DFT results

Calculations on FeCoB2 [Amm2] with DFT (LDA) (remark: doubtful: it includes the strain energy of another functional's geometry) yield an energy of mixing from FeB and CoB in the Cmcm structure of 1.187 meV/atom.
With DFT-r2SCAN, we obtain for FeCo3B4 [Cm, No. 8] (remark: doubtful) an energy of mixing from FeB and CoB in the Cmcm structure of 21.78 meV/atom.